r2SCAN+rVV10 gives CaCs3Ge2Cl9 (P-3m1, No. 164) a mean atomic volume of 29.6 Å3/atom.

r²SCAN gives SnInAu (P42/mmc, No. 131) a mean atomic volume of 24.5 Å3/atom.

r²SCAN predicts that Cu6OF11 (P1, No. 1) has a mean atomic volume of 11.1 Å3/atom.

r²SCAN gives Rh12TaSc3 (P4/mmm, No. 123) a mean atomic volume of 14.7 Å3/atom.